Computed values

PBE+rVV10L predicts that AlMoTiC (space group P-3m1) ((0001)-plane biaxial strain: +3%, cell clamped out of plane) has a density of states N(E) averaged over approximately E_F ± 0.2 eV of 0.304 states/eV per atom.
DFT-PBE predicts that NiCoFeMn (space group Pmm2) (remark: not the ground state; doubtful: it includes the strain energy of another functional's geometry) has a formation energy of 0.06 eV per atom.